Computed values

When Co on Zn's site in wurtzite ZnO [P63mc] is calculated with the study of a defect in HSE06 (in r2SCAN's lattice), the defect luminescence maximum calculated with HSE06 is 0.61 eV and the classical energy barrier for nonradiative capture at the defect, calculated with HSE06 is 0.10 eV.